DFT results

US2I2 (C2/m); r²SCAN+rVV10; mean Bader charge (U): 2.00 e; mean Bader charge (S): -0.47 e; mean Bader charge (I): -0.52 e
YMo<sub>2</sub>Fe<sub>2</sub> (I4/mmm, No. 139); r²SCAN; mean Bader charge (Y): 1.67 e; mean Bader charge (Mo): 0.02 e; mean Bader charge (Fe): -0.86 e
Ta<sub>2</sub>Ga<sub>3</sub>Al<sub>4</sub> (C2/m, No. 12); r²SCAN; mean Bader charge (Ta): -0.15 e; mean Bader charge (Ga): -0.60 e; mean Bader charge (Al): 0.52 e
SrCa2Au2 (P4/mbm); r²SCAN; mean Bader charge (Sr): 0.90 e; mean Bader charge (Ca): 1.34 e; mean Bader charge (Au): -1.80 e
Cs2GeOSeS (C2/m); r²SCAN+rVV10; mean Bader charge (Cs): 0.82 e; mean Bader charge (Ge): 1.73 e; mean Bader charge (O): -1.30 e; mean Bader charge (Se): -0.98 e; mean Bader charge (S): -1.08 e
Ba3Rh2In4 (C2/m); r²SCAN; mean Bader charge (Ba): 1.14 e; mean Bader charge (Rh): -0.98 e; mean Bader charge (In): -0.36 e
BaLa<sub>2</sub>Ag (P4mm, No. 99); r²SCAN; mean Bader charge (Ba): 0.88 e; mean Bader charge (La): 0.25 e; mean Bader charge (Ag): -1.38 e
C16H15ClN2OS (P-1); r²SCAN+rVV10; mean Bader charge (C): 0.15 e; mean Bader charge (H): 0.11 e; mean Bader charge (O): -1.22 e; mean Bader charge (N): -1.32 e; mean Bader charge (S): -0.01 e; mean Bader charge (Cl): -0.25 e